DFT results

GFN1-xTB (tight binding) run on Al3 Ga1 P3 Sb1 in Amm2, #38 finished: Debye temperature from elastic wave velocities = 367.4 K
HSE06 run on Al3 Mo1 Pt1 Ti1 in Amm2, #38 finished: Debye temperature from elastic wave velocities = 446.4 K
rev-vdW-DF2 run on BaSr3Te4 in P4/mmm finished: Debye temperature from elastic wave velocities = 209.8 K
PBEsol run on Al2 Hf1 Mg1 in P4/mmm, #123 finished: Debye temperature from elastic wave velocities = 432.9 K
PBEsol run on Al1 Bi1 Ca1 O1 in P6₃mc, #186 finished: Debye temperature from elastic wave velocities = 273.7 K
PBEsol run on K2 P2 Pb1 Sn1 in P3m1, #156 finished: Debye temperature from elastic wave velocities = 212.8 K
PBEsol run on Ni1 Pt1 Sb2 in P3̄m1, #164 finished: Debye temperature from elastic wave velocities = 254.4 K
PBEsol run on Mg3MoP4 in Pmn21 finished: Debye temperature from elastic wave velocities = 237.3 K
PBEsol run on Ba1 Ca1 Mg1 in I4mm, #107 finished: Debye temperature from elastic wave velocities = 185.3 K
PBEsol run on C1 S2 Sc4 in Cmmm, #65 finished: Debye temperature from elastic wave velocities = 546.3 K
MACE-MPA-0 (machine-learned potential) run on Ag1 Cs4 Cu3 in Pmm2, #25 finished: Debye temperature from elastic wave velocities = 110.5 K
PBEsol run on Fe1 Ge1 Rh1 Ru1 in F4̄3m, #216 finished: Debye temperature from elastic wave velocities = 416.9 K
PBEsol run on Pb7 S2 Se1 Te4 in R3m, #160 finished: Debye temperature from elastic wave velocities = 197.3 K
LDA run on Ca1 S2 in I4/mcm, #140 finished: Debye temperature from elastic wave velocities = 466.3 K
HSE06 run on Sr2SnGaSi in Pm finished: Debye temperature from elastic wave velocities = 272.1 K
HISS run on Cl6 Mn1 Na2 Sn1 in R3, #146 finished: Debye temperature from elastic wave velocities = 224.8 K
r2SCAN run on NbW in P4/nmm finished: Debye temperature from elastic wave velocities = 337.3 K
PBEsol run on C1 N2 Sr1 in C2/m, #12 finished: Debye temperature from elastic wave velocities = 284.3 K, c11 = 86.08 GPa, c12 = 36.07 GPa, c13 = 48.77 GPa, c33 = 148.0 GPa, c44 = 5.41 GPa
PBEsol run on Mg1 O5 Sr4 in I4/mmm, #139 finished: Debye temperature from elastic wave velocities = 464.6 K
rVV10 run on LiBiOSe in P4/nmm finished: Debye temperature from elastic wave velocities = 265.8 K
HSEsol run on Ge1 Ti2 Zn1 in P4/mmm, #123 finished: Debye temperature from elastic wave velocities = 484.8 K
HSE06 run on BaPtZnIn in R3m finished: Debye temperature from elastic wave velocities = 164.2 K
PBEsol run on In2GaAs2Sb in Cm finished: Debye temperature from elastic wave velocities = 241.7 K
HISS+SOC run on SrAg2S2 in P-3m1 finished: Debye temperature from elastic wave velocities = 270.3 K
PBEsol run on Pb5 S2 Se4 Sn1 in C2/m, #12 finished: Debye temperature from elastic wave velocities = 218.8 K
LDA run on K1 Li2 Rb1 Se2 in P4mm, #99 finished: Debye temperature from elastic wave velocities = 247.6 K
PET-OMAD-S (machine-learned potential) run on Si4 Ta4 Ti1 Zr3 in Amm2, #38 finished: Debye temperature from elastic wave velocities = 305.5 K
HSE06 run on In2 La1 Pd1 Si1 in Imm2, #44 finished: Debye temperature from elastic wave velocities = 282.1 K
PBEsol run on As1 In3 N1 P1 in P3m1, #156 finished: Debye temperature from elastic wave velocities = 259.9 K
PBEsol run on Sc2In3YN6 in C2/m finished: Debye temperature from elastic wave velocities = 550.4 K
PBEsol run on MgAl2SnAs4 in I-42m finished: Debye temperature from elastic wave velocities = 300.2 K
r2SCAN run on Lu2 O7 Si2 in C2/m, #12 finished: Debye temperature from elastic wave velocities = 473.2 K